PET-OMAD-S (machine-learned potential) gives ScTaMo2 in P2/m, monoclinic ((001) biaxial strain, ε_∥ = +2%, ε_⊥ = 0) a strain-induced change in total energy of 15.31 meV atom⁻¹ and an avg. in-plane stress (+ = tension) of 6.977 GPa.